Within r2SCAN+D3(BJ), CaCd4Se4Te (space group Cm) (remark: doubtful: it includes the strain energy of another functional's geometry) is found to have an energy of mixing from Ca5Se4Te and Cd5Se4Te in the I4/m structure of 5.988 meV/atom.